DFT results

r²SCAN predicts that an O-vacancy–2H complex near the interface of an orthorhombic Hf₀.₅Zr₀.₅O₂(100) layer on amorphous SiO₂ (at a depth of 5.9 Å in orthorhombic Hf₀.₅Zr₀.₅O₂, measured from interface 1) (remark: one site in one model; one charge is only metastable; the same calculation in HSE06 missed its lab check) has a CTL (-3/-4) relative to the o-Hf₀.₅Zr₀.₅O₂ VBM of 4.68 eV.

TASK gives an O vacancy with added N near the interface of orthorhombic Hf0.5Zr0.5O2(100) on amorphous Al2O3 (0.0 Å into the amorphous Al2O3 from interface 1) (remark: one site in one model; one charge is only metastable; the glass itself may hold the carrier; includes a wider rearrangement of the stack; its depth differs with its charge; the same calculation in HSE06 missed its lab check) a CTL (+5/+4) relative to the o-Hf₀.₅Zr₀.₅O₂ VBM of 0.28 eV.